Relaxed structures from a DFT study of Si on Ga's site next to a vacancy of In in InGaZnO4 (P2/m)

They can include metastable forms and reference structures, such as a clean host or a free molecule. Learned potentials proposed many of the starting structures, and made any amorphous part.

A periodic cell (Ga23In23O96SiZn24, charge -1, net moment 1 μB), relaxed in HSE06:
167
Lattice="-6.6269 -7.6318 8.5523 -6.6422 7.5823 -8.6074 -3.3892 -9.5682 -8.6349" pbc="T T T"
O -9.951 -1.651 -14.843
O -8.172 -2.999 -12.911
O -13.288 -5.752 -12.835
O -6.742 -5.765 -12.825
O -10.019 -5.789 -12.699
O -8.312 2.775 -12.63
In -8.414 -4.724 -11.697
In -6.777 -1.954 -11.685
In -11.64 -4.864 -11.588
In -8.342 0.841 -11.592
O -11.72 -6.82 -10.679
O -6.708 -3.893 -10.653
O -8.348 -6.736 -10.566
O -8.145 -0.912 -10.563
O -10.04 -4.093 -10.495
Zn -5.018 -6.74 -8.766
Zn -11.677 -6.741 -8.695
Zn -6.679 -3.89 -8.686
Zn -8.349 -1.038 -8.689
Ga -13.371 -9.588 -8.644
Ga -6.717 -9.57 -8.65
Ga -8.359 -6.725 -8.639
Ga -10.027 -3.896 -8.646
Ga -5.046 -1.023 -8.605
Ga -6.68 1.845 -8.587
O -13.446 -7.683 -8.411
O -6.728 -7.691 -8.394
O -8.39 -4.859 -8.353
O -10.075 -2.02 -8.37
O -6.725 3.734 -8.402
O -9.955 -7.653 -8.317
O -11.64 -4.812 -8.279
O -4.979 -4.847 -8.224
O -6.611 -1.974 -8.228
O -8.282 0.937 -8.239
O -13.334 -9.592 -6.567
O -6.731 -9.601 -6.473
O -8.318 4.759 -6.452
O -9.942 -9.557 -6.376
O -15.246 -6.903 -6.379
O -8.362 -6.775 -6.443
O -11.604 -6.714 -6.372
O -10.043 -3.915 -6.429
O -3.384 -3.896 -6.416
O -11.708 -1.054 -6.441
O -5.044 -1.018 -6.408
O -6.688 1.855 -6.427
O -4.947 4.785 -6.393
O -4.743 -6.822 -6.299
O -13.285 -3.899 -6.337
O -6.577 -3.867 -6.286
O -8.253 -0.978 -6.327
O -9.895 1.922 -6.304
Ga -14.937 -10.504 -6.188
Zn -4.967 -10.43 -6.225
Ga -9.98 -7.672 -6.154
Ga -11.642 -4.829 -6.153
Ga -8.285 0.912 -6.152
Zn -11.669 -10.527 -6.077
Ga -8.329 -10.511 -6.148
Zn -13.354 -7.677 -6.115
Zn -6.655 -7.683 -6.055
Zn -8.329 -4.824 -6.082
Ga -4.962 -4.84 -6.112
Zn -9.98 -1.97 -6.098
Ga -6.639 -1.965 -6.142
Zn -4.993 0.919 -6.053
Zn -3.354 -1.948 -6.048
Zn -6.639 3.788 -6.033
Si -3.344 -7.617 -5.814
O -5.15 -10.578 -4.215
O -8.329 -10.491 -4.203
O -9.995 -7.677 -4.219
O -13.285 -7.641 -4.158
O -3.363 -7.48 -4.202
O -5.004 -4.862 -4.186
O -11.647 -4.823 -4.207
O -13.307 -2.001 -4.235
O -6.657 -1.957 -4.189
O -8.291 0.896 -4.199
O -10.004 -13.353 -4.142
O -11.639 -10.505 -4.104
O -6.649 -7.647 -4.087
O -8.311 -4.803 -4.085
O -9.945 -1.942 -4.091
O -3.328 -1.947 -4.058
O -11.6 0.917 -4.123
O -4.967 0.924 -4.062
In -11.701 -12.427 -3.156
In -8.341 -12.404 -3.163
In -9.938 1.859 -3.153
In -10.022 -9.577 -3.075
In -11.663 -6.74 -3.099
In -8.332 -6.711 -3.09
In -13.298 -3.883 -3.086
In -9.984 -3.862 -3.086
In -6.654 -3.87 -3.101
In -3.346 -3.87 -3.055
In -11.626 -1.01 -3.143
In -8.309 -0.997 -3.065
In -4.994 -0.992 -3.07
In -1.687 -0.974 -3.101
In -6.624 1.881 -3.053
In -3.343 1.912 -3.085
In -6.688 -9.524 -2.979
In -4.994 -6.778 -2.973
O -11.712 -14.349 -2.186
O -8.307 -14.305 -2.106
O -6.711 -11.482 -2.078
O -8.405 -8.613 -2.061
O -10.011 -5.78 -2.091
O -11.654 -2.898 -2.083
O -5.018 -2.914 -2.072
O -6.657 -0.049 -2.067
O -9.999 -11.512 -1.968
O -11.636 -8.63 -1.976
O -13.272 -5.751 -1.963
O -3.378 -5.746 -2.008
O -8.304 -2.903 -1.968
O -9.989 -0.028 -1.953
O -6.675 -5.738 -1.939
O -1.687 -2.853 -1.926
O -3.312 -0.013 -1.94
O -5.235 -8.538 -1.85
Ga -8.388 -14.354 -0.21
Zn -6.7 -11.5 -0.08
Zn -8.347 -8.626 -0.079
Zn -9.988 -5.761 -0.109
Zn -11.636 -2.885 -0.086
Zn -4.987 -2.874 -0.091
Zn -6.635 -0.023 -0.079
O -9.948 -15.257 -0.047
Ga -10.015 -11.528 -0.029
Ga -5.047 -8.63 0
Ga -6.673 -5.751 -0.007
Zn -3.339 -5.728 -0.037
Ga -8.323 -2.889 -0.028
Ga -1.672 -2.863 0.003
O -8.362 -1.007 0.143
O -8.407 -12.527 0.201
O -10.062 -9.646 0.18
O -11.699 -6.772 0.176
O -6.705 -3.858 0.207
O -1.678 -0.95 0.237
O -8.275 -6.682 0.297
O -5.059 -6.715 0.259
O -9.917 -3.816 0.26
O -3.275 -3.771 0.337
O -11.621 -0.917 0.342
O -4.914 -0.936 0.297
O -6.662 -9.575 0.352
O -8.36 -2.885 2.132
O -9.915 -5.699 2.226
O -6.711 -5.748 2.153
O -8.276 -8.571 2.258
O -4.903 -2.816 2.293
Ga -6.666 -9.577 2.432
Ga -8.307 -6.682 2.428
Ga -9.963 -3.813 2.438
Zn -8.344 -12.486 2.549
Zn -4.99 -6.679 2.495
Zn -6.644 -3.808 2.508
Ga -3.272 -3.772 2.471
O -8.318 -6.69 4.366
In -6.639 -5.718 5.476
O -6.664 -7.666 6.425
Zn -6.616 -7.589 8.381

A periodic cell (Ga23In23O96SiZn24, net moment 2 μB), relaxed in HSE06:
167
Lattice="-6.6269 -7.6318 8.5523 -6.6422 7.5823 -8.6074 -3.3892 -9.5682 -8.6349" pbc="T T T"
O -9.968 -1.673 -14.885
Ga -8.364 -2.856 -14.728
O -13.301 -5.794 -12.859
O -6.738 -5.75 -12.821
O -8.39 -2.892 -12.8
O -9.875 -0.121 -12.796
O -9.996 -5.784 -12.683
O -11.637 -2.919 -12.702
O -8.326 2.779 -12.674
In -11.663 -4.839 -11.691
In -8.362 -4.809 -11.68
In -6.693 -1.961 -11.663
In -8.31 0.865 -11.694
In -10.055 -1.928 -11.594
O -11.709 -6.775 -10.7
O -6.701 -3.881 -10.67
O -8.35 -1.013 -10.654
O -8.343 -6.742 -10.567
O -9.998 -3.892 -10.555
Zn -4.99 -6.729 -8.806
Zn -11.672 -6.746 -8.716
Zn -13.324 -3.924 -8.709
Zn -6.67 -3.886 -8.667
Zn -8.327 -1.021 -8.666
Ga -13.381 -9.599 -8.646
Ga -8.358 -6.733 -8.634
Ga -10.009 -3.89 -8.612
Ga -5.04 -1.009 -8.6
Ga -6.689 1.853 -8.6
O -13.438 -7.698 -8.395
O -6.703 -7.686 -8.393
O -8.398 -4.864 -8.425
O -10.035 -2.013 -8.377
O -6.72 3.735 -8.417
O -9.956 -7.65 -8.32
O -11.608 -4.816 -8.321
O -6.623 -1.946 -8.312
O -8.284 0.925 -8.29
O -4.966 -4.854 -8.233
O -13.377 -9.613 -6.491
O -6.724 -9.591 -6.479
O -8.344 -6.765 -6.47
O -10.031 -3.92 -6.455
O -3.354 -3.858 -6.485
O -11.696 -1.074 -6.458
O -9.938 -9.542 -6.363
O -11.597 -6.714 -6.356
O -13.262 -3.902 -6.361
O -6.602 -3.848 -6.38
O -5.06 -1.022 -6.445
O -6.707 1.857 -6.437
O -8.32 4.736 -6.45
O -15.232 -6.901 -6.349
O -8.244 -0.974 -6.341
O -9.903 1.892 -6.34
O -4.956 4.823 -6.315
Ga -8.324 -10.504 -6.155
Zn -6.582 -7.65 -6.231
O -4.705 -6.809 -6.233
Ga -11.63 -4.831 -6.151
Zn -11.664 -10.525 -6.1
Zn -5.027 -10.482 -6.061
Zn -13.345 -7.684 -6.124
Ga -9.962 -7.662 -6.14
Zn -8.318 -4.824 -6.055
Ga -4.943 -4.793 -6.12
Zn -9.972 -1.971 -6.087
Ga -6.643 -1.967 -6.113
Zn -3.349 -1.924 -6.065
Ga -8.284 0.904 -6.129
Zn -5.007 0.919 -6.055
Zn -6.641 3.789 -6.032
Si -3.323 -7.644 -5.814
O -4.97 -4.645 -4.271
O -9.993 -13.364 -4.157
O -8.321 -10.488 -4.206
O -9.958 -7.659 -4.199
O -6.79 -7.724 -4.222
O -11.649 -4.819 -4.21
O -13.307 -2.002 -4.242
O -6.664 -1.963 -4.183
O -8.294 0.893 -4.194
O -11.629 -10.504 -4.111
O -13.269 -7.68 -4.136
O -8.32 -4.803 -4.087
O -9.944 -1.941 -4.093
O -3.326 -1.879 -4.084
O -11.591 0.902 -4.127
O -4.983 0.927 -4.066
In -11.668 -12.433 -3.166
In -8.34 -12.421 -3.181
In -3.382 -3.818 -3.166
In -9.984 -9.57 -3.079
In -11.64 -6.723 -3.113
In -13.305 -3.876 -3.1
In -9.969 -3.85 -3.076
In -6.606 -3.941 -3.084
In -11.627 -1.014 -3.138
In -8.302 -1.017 -3.058
In -5.008 -0.992 -3.061
In -1.682 -0.97 -3.091
In -9.936 1.851 -3.139
In -3.334 1.89 -3.107
In -6.639 -9.584 -2.989
In -8.326 -6.664 -2.98
In -6.635 1.87 -3.048
O -11.709 -14.353 -2.208
O -8.312 -14.325 -2.11
O -6.72 -11.539 -2.086
O -8.336 -8.62 -2.075
O -10.053 -5.755 -2.063
O -11.66 -2.904 -2.091
O -5 -2.901 -2.061
O -6.667 -0.045 -2.056
O -9.991 -11.509 -1.978
O -11.647 -8.621 -1.993
O -13.316 -5.782 -1.993
O -8.309 -2.892 -1.95
O -1.705 -2.88 -1.952
O -5.052 -8.806 -1.872
O -6.843 -5.672 -1.885
O -3.217 -5.655 -1.92
O -9.982 -0.031 -1.948
O -3.318 -0.002 -1.94
Ga -8.381 -14.365 -0.222
Zn -8.341 -8.623 -0.079
Zn -10.001 -5.742 -0.082
Zn -11.642 -2.872 -0.104
Zn -4.987 -2.871 -0.092
Zn -6.637 -0.022 -0.07
O -9.942 -15.259 -0.013
Ga -9.999 -11.52 -0.033
Ga -5.044 -8.644 -0.014
Ga -6.699 -5.75 -0.033
Ga -8.32 -2.885 -0.023
Ga -1.68 -2.867 -0.009
Ga -3.314 -0.022 -0.015
O -10.06 -9.626 0.133
Zn -3.388 -5.759 0.086
O -8.39 -12.541 0.195
O -11.714 -6.758 0.165
O -5.09 -6.749 0.222
O -6.702 -3.842 0.248
O -8.372 -0.995 0.19
O -1.689 -0.976 0.218
O -6.659 -9.577 0.333
O -8.308 -6.687 0.326
O -9.935 -3.793 0.297
O -3.278 -3.789 0.337
O -11.621 -0.922 0.34
O -4.916 -0.929 0.306
O -6.708 -5.76 2.148
O -8.265 -8.577 2.246
O -9.932 -5.691 2.244
O -8.359 -2.884 2.154
O -4.895 -2.809 2.294
Ga -6.661 -9.581 2.423
Ga -8.311 -6.683 2.412
Ga -9.964 -3.801 2.427
Zn -8.334 -12.474 2.486
Zn -5.015 -6.708 2.501
Zn -6.636 -3.813 2.483
Ga -3.279 -3.782 2.458
O -8.314 -6.693 4.355
In -6.633 -5.732 5.452
O -6.662 -7.665 6.435
Zn -6.64 -7.597 8.406

A periodic cell (Ga23In23O96SiZn24, charge +2, net moment 2 μB), relaxed in HSE06:
167
Lattice="-6.6269 -7.6318 8.5523 -6.6422 7.5823 -8.6074 -3.3892 -9.5682 -8.6349" pbc="T T T"
O -9.968 -1.863 -15.045
O -6.711 -5.708 -12.799
O -8.402 -2.874 -12.816
O -9.953 -5.792 -12.727
O -11.655 -2.893 -12.717
O -10.017 -0.076 -12.636
O -8.302 2.766 -12.609
In -11.663 -4.874 -11.808
In -8.384 -4.821 -11.685
In -10.029 -2.005 -11.577
In -6.715 -1.934 -11.64
In -8.335 0.903 -11.497
O -11.705 -6.789 -10.745
O -8.36 -6.763 -10.563
O -10.066 -3.919 -10.564
O -6.833 -3.83 -10.629
O -8.383 -1.041 -10.602
Zn -11.666 -6.769 -8.762
Ga -13.343 -9.578 -8.704
Zn -5.034 -6.743 -8.701
O -13.444 -7.679 -8.572
Ga -8.378 -6.779 -8.625
Ga -10.05 -3.916 -8.606
Zn -6.722 -3.88 -8.644
Zn -8.346 -1.031 -8.62
Ga -5.018 -1 -8.577
Ga -6.661 1.872 -8.553
Zn -13.35 -3.921 -8.549
O -6.745 -7.771 -8.387
Ga -15.02 -6.753 -8.368
O -8.441 -4.894 -8.411
O -10.094 -2.03 -8.414
O -6.717 3.767 -8.41
O -9.984 -7.726 -8.271
O -11.635 -4.859 -8.302
O -6.614 -1.942 -8.278
O -8.289 0.946 -8.294
O -5.02 -4.834 -8.245
O -13.354 -9.574 -6.511
O -15.119 -6.836 -6.469
O -8.381 -6.777 -6.475
O -10.066 -3.912 -6.457
O -3.386 -3.919 -6.465
O -6.698 1.862 -6.474
O -8.3 4.741 -6.479
O -4.897 -6.784 -6.445
O -13.271 -3.886 -6.372
O -11.691 -0.99 -6.412
O -8.278 -0.984 -6.392
O -5.057 -1.015 -6.435
O -9.724 -9.706 -6.314
O -6.955 -9.717 -6.306
O -11.602 -6.757 -6.348
O -6.62 -3.852 -6.337
O -9.948 1.892 -6.32
O -4.9 4.808 -6.334
Ga -14.954 -10.515 -6.2
Ga -9.956 -7.726 -6.162
Ga -5.004 -4.842 -6.175
Ga -6.651 -1.954 -6.169
Ga -8.299 0.912 -6.208
Zn -11.653 -10.535 -6.089
Zn -5.085 -10.493 -6.11
Zn -6.696 -7.717 -6.108
Ga -11.638 -4.865 -6.132
Zn -8.348 -4.83 -6.095
Zn -9.994 -1.969 -6.076
Zn -3.335 -1.934 -6.113
Zn -4.973 0.933 -6.099
Zn -6.612 3.798 -6.075
Zn -13.293 -7.702 -5.994
Si -8.323 -10.5 -5.841
Ga -3.397 -7.685 -5.846
O -10.09 -13.044 -4.282
O -8.247 0.858 -4.278
O -9.744 3.709 -4.28
O -8.34 -10.393 -4.213
O -10.007 -7.734 -4.233
O -5 -4.88 -4.239
O -11.661 -4.85 -4.203
O -13.264 -2.028 -4.222
O -6.669 -1.965 -4.235
O -11.686 -10.485 -4.119
O -13.344 -7.643 -4.055
O -6.626 -7.618 -4.115
O -8.325 -4.819 -4.11
O -9.955 -1.953 -4.092
O -3.325 -1.97 -4.122
O -4.962 0.934 -4.116
O -11.653 0.985 -3.905
O -9.165 -13.669 -3.619
In -9.834 1.855 -3.306
In -6.67 -3.868 -3.16
In -3.331 1.913 -3.174
In -6.697 -9.53 -3.139
In -11.635 -6.747 -3.089
In -8.346 -6.737 -3.124
In -9.975 -3.881 -3.092
In -3.357 -3.862 -3.092
In -11.598 -1.041 -3.064
In -8.296 -1.017 -3.109
In -4.991 -0.993 -3.133
In -6.611 1.862 -3.101
In -11.764 -12.352 -2.989
In -10 -9.647 -3.019
In -5.046 -6.693 -2.965
In -13.29 -3.886 -3.034
O -11.766 -14.318 -2.161
O -5.033 -2.932 -2.161
O -8.339 -8.626 -2.076
O -9.989 -5.799 -2.097
O -11.622 -2.948 -2.074
O -6.665 -0.05 -2.141
O -3.271 0.005 -2.08
O -6.531 -11.394 -1.959
O -11.661 -8.611 -1.959
O -6.7 -5.728 -1.957
O -3.396 -5.723 -2
O -8.297 -2.903 -1.973
O -9.928 -0.007 -2.005
O -10.255 -11.401 -1.891
O -5.063 -8.631 -1.925
O -13.274 -5.777 -1.935
O -1.725 -2.883 -1.91
O -9.81 -15.214 -0.476
Zn -4.96 -2.831 -0.211
Zn -6.605 -0.061 -0.168
Ga -3.353 -0.031 -0.198
Ga -10.046 -11.5 -0.051
Zn -8.316 -8.593 -0.095
Zn -9.953 -5.756 -0.117
Zn -11.606 -2.897 -0.088
Zn -13.265 -0.071 -0.07
Ga -5.043 -8.608 0.022
Ga -6.664 -5.733 -0.028
Zn -3.376 -5.712 -0.007
Ga -8.322 -2.867 -0.048
Ga -1.699 -2.846 0.029
O -4.904 -0.933 0.031
O -8.413 -12.511 0.064
O -10.017 -9.594 0.225
O -11.663 -6.739 0.195
O -5.085 -6.729 0.166
O -6.664 -3.825 0.196
O -8.339 -0.978 0.187
O -6.631 -9.547 0.35
O -8.243 -6.654 0.337
O -9.893 -3.824 0.284
O -11.535 -0.942 0.284
O -1.776 -0.933 0.273
O -3.334 -3.756 0.404
O -8.327 -2.873 2.117
O -6.646 -5.668 2.183
O -8.228 -8.533 2.306
O -9.863 -5.684 2.308
Zn -6.559 -3.702 2.287
Ga -9.916 -3.803 2.441
O -4.874 -2.542 2.365
Ga -6.637 -9.543 2.457
Ga -8.238 -6.639 2.462
Ga -3.27 -3.749 2.471
Zn -8.343 -12.402 2.615
Zn -5.017 -6.649 2.642
O -8.218 -6.672 4.416
In -8.309 -8.665 5.39
In -6.735 -5.909 5.848
O -6.691 -7.873 6.553

A periodic cell (Ga23In23O96SiZn24, charge +1, net moment 1 μB), relaxed in HSE06:
167
Lattice="-6.6269 -7.6318 8.5523 -6.6422 7.5823 -8.6074 -3.3892 -9.5682 -8.6349" pbc="T T T"
O -9.955 -1.853 -15.068
O -6.722 -5.702 -12.796
O -11.613 -2.859 -12.753
O -8.388 -2.864 -12.822
O -10.001 -5.758 -12.691
O -10.006 -0.066 -12.641
O -8.307 2.769 -12.631
In -11.747 -4.822 -11.72
In -8.402 -4.809 -11.683
In -10.035 -2.004 -11.578
In -6.715 -1.931 -11.64
In -8.336 0.908 -11.51
O -11.719 -6.805 -10.727
O -8.362 -6.756 -10.559
O -6.831 -3.828 -10.627
O -8.378 -1.033 -10.605
O -10.01 -3.897 -10.538
Zn -11.668 -6.761 -8.753
Zn -5.033 -6.742 -8.697
O -13.448 -7.678 -8.566
Ga -8.369 -6.777 -8.621
Ga -10.039 -3.909 -8.604
Zn -6.715 -3.879 -8.644
Zn -8.343 -1.029 -8.625
Ga -5.019 -0.995 -8.581
Ga -6.659 1.883 -8.564
O -6.74 -7.765 -8.396
Ga -15.016 -6.735 -8.368
O -8.426 -4.897 -8.387
O -10.086 -2.021 -8.383
O -6.714 3.769 -8.433
O -9.977 -7.717 -8.271
O -11.613 -4.862 -8.265
O -6.61 -1.941 -8.278
O -8.278 0.949 -8.301
O -5.015 -4.835 -8.235
O -13.352 -9.576 -6.519
O -15.118 -6.836 -6.47
O -8.369 -6.791 -6.461
O -6.7 1.883 -6.471
O -8.297 4.749 -6.514
O -6.964 -9.721 -6.36
O -4.905 -6.789 -6.436
O -13.26 -3.872 -6.363
O -10.049 -3.908 -6.438
O -3.398 -3.906 -6.444
O -11.686 -0.981 -6.392
O -8.268 -0.976 -6.391
O -5.062 -1 -6.431
O -9.736 -9.705 -6.35
O -11.602 -6.764 -6.346
O -6.616 -3.845 -6.328
O -9.945 1.885 -6.35
O -4.913 4.807 -6.329
Ga -14.955 -10.513 -6.201
Ga -9.958 -7.724 -6.164
Ga -11.642 -4.855 -6.167
Ga -5.005 -4.843 -6.17
Ga -6.648 -1.948 -6.163
Ga -8.296 0.919 -6.211
Zn -11.655 -10.53 -6.089
Zn -5.081 -10.49 -6.104
Zn -6.695 -7.737 -6.06
Zn -8.343 -4.837 -6.097
Zn -9.99 -1.963 -6.085
Zn -3.341 -1.923 -6.106
Zn -4.982 0.944 -6.092
Zn -13.297 -7.701 -6.001
Zn -6.633 3.813 -6.029
Si -8.33 -10.489 -5.858
Ga -3.394 -7.684 -5.848
O -10.089 -13.029 -4.28
O -8.249 0.858 -4.282
O -9.709 3.683 -4.32
O -8.358 -10.346 -4.246
O -10.01 -7.737 -4.236
O -11.656 -4.853 -4.217
O -5.008 -4.89 -4.235
O -13.27 -2.016 -4.226
O -6.668 -1.962 -4.229
O -11.685 -10.483 -4.12
O -6.625 -7.673 -4.078
O -13.343 -7.644 -4.061
O -8.316 -4.834 -4.109
O -9.949 -1.951 -4.096
O -3.336 -1.958 -4.115
O -4.975 0.947 -4.107
O -11.655 0.994 -3.91
O -9.163 -13.658 -3.623
In -9.834 1.866 -3.312
In -6.672 -3.872 -3.159
In -3.338 1.92 -3.164
In -8.338 -6.76 -3.124
In -11.633 -6.746 -3.103
In -13.289 -3.885 -3.063
In -9.975 -3.888 -3.113
In -3.357 -3.863 -3.105
In -11.601 -1.039 -3.08
In -8.298 -1.012 -3.11
In -4.996 -0.982 -3.113
In -6.628 1.887 -3.096
In -11.77 -12.348 -2.989
In -9.992 -9.652 -3.016
In -6.692 -9.62 -3.044
In -5.048 -6.708 -2.965
O -11.765 -14.312 -2.161
O -5.035 -2.937 -2.165
O -8.361 -8.621 -2.054
O -9.986 -5.8 -2.104
O -11.621 -2.949 -2.091
O -6.675 -0.037 -2.141
O -3.27 0.013 -2.076
O -6.504 -11.38 -2.012
O -11.662 -8.606 -1.961
O -6.699 -5.728 -1.953
O -3.394 -5.717 -2.003
O -8.301 -2.906 -1.978
O -9.935 -0.007 -2.01
O -10.273 -11.396 -1.878
O -5.022 -8.592 -1.903
O -13.272 -5.773 -1.95
O -1.725 -2.882 -1.921
O -9.805 -15.2 -0.482
Zn -4.963 -2.835 -0.215
Zn -6.61 -0.052 -0.164
Ga -3.354 -0.028 -0.183
Zn -6.672 -11.477 -0.129
Zn -8.316 -8.59 -0.081
Zn -9.955 -5.754 -0.128
Zn -11.613 -2.899 -0.103
Ga -8.329 -2.866 -0.054
Zn -13.259 -0.063 -0.072
Ga -9.958 -0.007 -0.076
Ga -10.039 -11.496 -0.042
Ga -5.038 -8.6 0.023
Ga -6.667 -5.729 -0.027
Zn -3.373 -5.713 -0.012
Ga -1.695 -2.841 0.02
O -4.91 -0.934 -0.01
O -8.41 -12.491 0.122
O -10.024 -9.589 0.236
O -11.666 -6.733 0.193
O -5.089 -6.715 0.189
O -6.671 -3.821 0.196
O -8.345 -0.978 0.175
O -8.248 -6.642 0.345
O -9.9 -3.821 0.283
O -11.533 -0.949 0.275
O -1.769 -0.926 0.258
O -6.629 -9.521 0.374
O -3.335 -3.752 0.393
O -8.335 -2.869 2.118
O -6.654 -5.655 2.195
O -8.236 -8.523 2.317
O -9.871 -5.678 2.314
Zn -6.562 -3.692 2.289
Ga -6.636 -9.546 2.435
Ga -9.926 -3.798 2.444
O -4.879 -2.534 2.352
Ga -8.243 -6.632 2.467
Ga -3.262 -3.749 2.455
Zn -8.325 -12.381 2.571
Zn -5.018 -6.641 2.631
O -8.224 -6.661 4.421
In -8.311 -8.659 5.391
In -6.732 -5.901 5.846
O -6.688 -7.864 6.55

A periodic cell (Ga23In23O96SiZn24), relaxed in HSE06:
167
Lattice="-6.6269 -7.6318 8.5523 -6.6422 7.5823 -8.6074 -3.3892 -9.5682 -8.6349" pbc="T T T"
O -9.958 -1.858 -15.066
O -6.72 -5.706 -12.797
O -11.615 -2.863 -12.752
O -8.389 -2.87 -12.822
O -10.001 -5.76 -12.693
O -10.007 -0.07 -12.643
O -8.308 2.765 -12.634
In -11.748 -4.826 -11.719
In -8.402 -4.813 -11.684
In -10.035 -2.008 -11.579
In -6.716 -1.935 -11.645
In -8.337 0.904 -11.513
O -11.712 -6.803 -10.72
O -8.36 -6.759 -10.559
O -6.832 -3.829 -10.626
O -8.379 -1.037 -10.606
O -10.01 -3.9 -10.537
Zn -11.665 -6.766 -8.747
Zn -5.033 -6.748 -8.694
O -13.442 -7.684 -8.556
Ga -8.368 -6.781 -8.622
Ga -10.039 -3.912 -8.604
Zn -6.716 -3.882 -8.643
Zn -8.344 -1.03 -8.627
Ga -5.021 -0.998 -8.581
Ga -6.662 1.878 -8.565
O -6.742 -7.769 -8.394
Ga -15.012 -6.739 -8.376
O -8.426 -4.901 -8.385
O -10.085 -2.025 -8.383
O -6.717 3.764 -8.432
O -9.973 -7.722 -8.268
O -11.612 -4.864 -8.264
O -6.613 -1.944 -8.277
O -8.28 0.945 -8.302
O -5.017 -4.837 -8.236
O -13.352 -9.583 -6.517
O -15.118 -6.838 -6.474
O -8.368 -6.794 -6.457
O -6.703 1.877 -6.47
O -8.299 4.744 -6.514
O -6.965 -9.725 -6.356
O -4.908 -6.789 -6.434
O -13.26 -3.875 -6.365
O -10.048 -3.91 -6.439
O -3.4 -3.908 -6.444
O -11.686 -0.985 -6.402
O -8.269 -0.977 -6.389
O -5.063 -1.004 -6.432
O -9.948 1.882 -6.357
O -9.734 -9.71 -6.347
O -11.599 -6.767 -6.346
O -6.617 -3.847 -6.329
O -4.914 4.799 -6.329
Ga -14.957 -10.519 -6.203
Ga -9.957 -7.73 -6.163
Ga -11.642 -4.858 -6.168
Ga -5.007 -4.846 -6.169
Ga -6.65 -1.951 -6.163
Ga -8.301 0.918 -6.205
Zn -11.654 -10.535 -6.09
Zn -5.081 -10.494 -6.104
Zn -6.693 -7.741 -6.06
Zn -8.343 -4.841 -6.097
Zn -9.991 -1.965 -6.085
Zn -3.341 -1.927 -6.106
Zn -4.984 0.942 -6.092
Zn -13.298 -7.703 -6.009
Zn -6.634 3.808 -6.03
Si -8.33 -10.494 -5.856
Ga -3.394 -7.687 -5.852
O -10.1 -13.019 -4.294
O -8.258 0.861 -4.277
O -9.709 3.679 -4.318
O -8.358 -10.353 -4.243
O -10.009 -7.743 -4.235
O -11.656 -4.857 -4.219
O -5.01 -4.892 -4.234
O -13.271 -2.021 -4.229
O -6.67 -1.965 -4.23
O -11.683 -10.488 -4.121
O -6.625 -7.678 -4.077
O -13.343 -7.648 -4.066
O -8.316 -4.839 -4.11
O -9.949 -1.958 -4.098
O -3.336 -1.96 -4.116
O -4.975 0.945 -4.109
O -11.658 0.983 -3.916
O -9.167 -13.66 -3.658
In -9.845 1.869 -3.29
In -6.673 -3.875 -3.159
In -3.337 1.917 -3.165
In -8.338 -6.765 -3.123
In -11.634 -6.75 -3.106
In -13.291 -3.889 -3.065
In -9.976 -3.892 -3.113
In -3.358 -3.866 -3.106
In -11.603 -1.044 -3.079
In -8.302 -1.013 -3.11
In -4.997 -0.985 -3.115
In -6.63 1.885 -3.097
In -11.77 -12.352 -2.986
In -9.993 -9.656 -3.016
In -6.692 -9.624 -3.041
In -5.049 -6.712 -2.964
O -11.764 -14.314 -2.159
O -5.037 -2.939 -2.166
O -8.362 -8.626 -2.053
O -9.988 -5.806 -2.104
O -11.623 -2.957 -2.089
O -6.676 -0.04 -2.141
O -3.274 0.01 -2.077
O -6.507 -11.385 -2.011
O -11.664 -8.611 -1.961
O -13.273 -5.779 -1.951
O -6.702 -5.732 -1.953
O -3.395 -5.72 -2.003
O -8.302 -2.91 -1.978
O -9.937 -0.018 -2.003
O -10.269 -11.401 -1.879
O -5.023 -8.597 -1.901
O -1.728 -2.886 -1.922
O -9.809 -15.205 -0.477
Zn -4.964 -2.837 -0.216
Zn -6.612 -0.055 -0.166
Ga -3.355 -0.031 -0.184
Zn -6.673 -11.482 -0.128
Zn -8.318 -8.594 -0.08
Zn -9.957 -5.758 -0.128
Zn -11.616 -2.903 -0.102
Ga -8.33 -2.87 -0.055
Zn -13.262 -0.066 -0.069
Ga -9.958 -0.014 -0.071
Ga -10.04 -11.499 -0.041
Ga -5.039 -8.604 0.026
Ga -6.668 -5.733 -0.026
Zn -3.374 -5.716 -0.011
Ga -1.697 -2.845 0.02
O -4.912 -0.937 -0.008
O -8.41 -12.491 0.124
O -10.026 -9.592 0.235
O -11.668 -6.737 0.194
O -5.09 -6.719 0.184
O -6.671 -3.824 0.192
O -8.342 -0.984 0.18
O -8.25 -6.647 0.342
O -9.901 -3.826 0.281
O -11.535 -0.955 0.281
O -1.774 -0.932 0.26
O -6.631 -9.525 0.372
O -3.338 -3.755 0.392
O -8.337 -2.875 2.114
O -6.654 -5.66 2.188
O -8.237 -8.526 2.314
O -9.871 -5.683 2.311
Zn -6.562 -3.696 2.282
Ga -6.637 -9.55 2.434
Ga -9.927 -3.803 2.443
O -4.88 -2.537 2.352
Ga -8.243 -6.636 2.469
Ga -3.264 -3.754 2.457
Zn -8.325 -12.388 2.567
Zn -5.018 -6.645 2.638
O -8.223 -6.663 4.421
In -8.31 -8.662 5.391
In -6.724 -5.903 5.852
O -6.691 -7.873 6.555
